{"compound": "SiO* → O* + Si* step on silicon-terminated Mo3Si(110)", "method": "r²SCAN+rVV10//rev-vdW-DF2", "remark": "the same calculation in rev-vdW-DF2 missed its lab check", "activation barrier from the adsorbed reactant [eV]": 0.84, "energy of the transition state relative to the gas-phase reactant [eV]": -2.27}